Computed values

formula; space group; system; method; electron POP scattering rate at 900 K (undoped crystal) [per ps]; Seebeck coefficient calculated with AMSET at 900 K and an electron concentration of 10¹⁹ cm⁻³ [μV/K]
α-germanium telluride; R3m; temperature: 900, bands: hse06, carriers: electrons, doping: 19; AMSET without the carriers' screening of phonons (r2SCAN's bands fitted to HSE06's, with spin-orbit coupling); 49.3; -369